Calculated properties

We ran TASK on r2SCAN geometries on Al-doped InAs (F-43m, 5.6×10²⁰ cm⁻³, 3.12% of In sites substituted) (periodic array of neutral dopants, at the undoped r2SCAN+rVV10 lattice, no spin-orbit coupling) (remark: not checked against measurements) and found that its valence-band shift ΔEv relative to the undoped crystal, aligned at the host cores is -0.023 eV, its VBM spectral weight is 99 %, its Al character of the VBM is 0.3 %, its energy shift of the bottom of the conduction band on doping, with the cores of the host atoms lined up is 0.021 eV, its spectral weight retained by the conduction band edge is 100 % and its atom-projected weight of Al at the conduction band edge EC is 1.0 %.
When a complex of a F substitutional on C and antisite Si on the C sublattice in 4H-silicon carbide (4H polytype, charge 0, spin 1/2, on the quasi-cubic site of C and the quasi-cubic site of C, about C1 symmetry, nucleus: F with 1 Si at 1.62 Å, part of the defect, 2.19 Å from the atom with the most spin) is calculated with DD-PBE0 on HSE06 geometries, the Fermi contact hyperfine constant for ¹⁹F is 517 MHz, the axial component b of the fluorine-19 hyperfine interaction (A∥ = a_iso + 2b) is 47.2 MHz and the local spin population from Voronoi analysis is 0.061 electrons.
When an O atom (bonded to 2 In and 1 Ga; 3.08 Å from the defect) at an O vacancy holding one H (charge +1; as H on metal; the missing O was bonded to 3 In; nearest metals In at 2.1 Å, In at 2.3 Å, In at 2.5 Å, In at 3.1 Å and In at 3.2 Å) in In-Ga-Zn oxide (amorphous, 4:1:1 metal atomic ratio) is calculated with HSE06 on r2SCAN geometries (remark: such values missed their lab check; a learned potential made the glass), the ¹⁷O QCC (C_Q) is 6.33 MHz.
We ran DD-r2SCAN on a complex of antisite P on the In sublattice and antisite P on the In sublattice in zincblende indium phosphide (in its lowest form at each charge) and found that its relaxation volume ΔV_rel of the 0 charge state is -24.2 Å³, its (dE_f/dε_∥)_min over orientations, (001) biaxial strain, tension positive, q = 0 is 7 meV/%, its maximum dE_f/dε over defect orientations for biaxial tensile strain in the (001) plane, charge state 0 is 168 meV/%, its rate of change of the formation energy with uniaxial-stress tensile strain along [110], q = 0, lowest value over orientations is -51 meV/% and its highest slope of formation energy vs. tensile strain among defect orientations, uniaxial stress along [110], charge 0 is 131 meV/%.